| Formula | Symmetry | Theory | Remark | Result |
|---|---|---|---|---|
| trigonal Ba3SSe2 | P-3m1 | GLLB-SC | - | hole mass (harmonic mean over directions) 0.627 m_e |
| tetragonal Al2AsSb | P-4m2 | GAM | - | hole mass (harmonic mean over directions) 0.166 m_e; shear modulus (Hill average) 34.76 GPa; Young's modulus (Hill average) 85.15 GPa; elastic constant C11 103.0 GPa; elastic constant C12 16.31 GPa |
| Ba4Sr2ZrO8 | I4/mmm | LDA | doubtful | hole mass (harmonic mean over directions) 0.927 m_e |
| triclinic AgAlP2Se5S | P1 | rVV10 | doubtful | hole mass (harmonic mean over directions) 0.604 m_e |
| Fr2Li2Hg2TeSe3 | C2 | r²SCAN | - | hole mass (harmonic mean over directions) 0.476 m_e; highest zone-centre vibration of the computed cell 293.4 cm⁻¹; energy of mixing from FrLiHgSe2 and FrLiHgTe2 in the I-4m2 structure 6.781 meV/atom |
| orthorhombic MgCu2SiS2Se2 | Fmm2 | optB88-vdW | - | hole mass (harmonic mean over directions) 0.487 m_e |
| rhombohedral Y2TeH4 | R-3m | HSE06 | doubtful | hole mass (harmonic mean over directions) 0.155 m_e |
| tetragonal MgHgTe2 | I-42d | r2SCAN-L | - | hole mass (harmonic mean over directions) 0.277 m_e |
| monoclinic AgCdInSe3 | Cm | AK13 | doubtful | hole mass (harmonic mean over directions) 0.949 m_e |
| Al2PAs | P21/m | r²SCAN | - | hole mass (harmonic mean over directions) 0.209 m_e; shear modulus (Hill average) 44.41 GPa; Young's modulus (Hill average) 111.1 GPa; Poisson's ratio (Hill average) 0.251; Vickers hardness (empirical estimate) 6.705 GPa |
| GaBiS3 | P21/m | vdW-DF3-opt1 | doubtful: it relaxed to a cell whose proportions differ from the given one's by over 8% | hole mass (harmonic mean over directions) 0.523 m_e |
| rhombohedral HgGa4As4Se | R3m | r²SCAN | - | hole mass (harmonic mean over directions) 0.099 m_e |